Computed values

Within r2SCAN meta-GGA, AgF3 (P6_122) (remark: the crystal is unstable) is found to have a ΔE for F2 release of 0.88 eV per molecule. LiAgF4 (C2/c) was studied in r2SCAN meta-GGA, where its ΔE for F2 release equals 2.03 eV per molecule and its weight fraction released as F2 in the first step equals 10 %.